compound, space group, functional, calculated band-gap energy [eV]
Ti3NbSn2, Cmmm, r2SCAN, 0.0
C15H13FN2O, C2, r²SCAN+rVV10, 3.2